Calculated properties

Within r²SCAN+rVV10, Cs2Ag2IBr3 (Amm2) is found to have a magnetic moment of 0.0 μB per atom.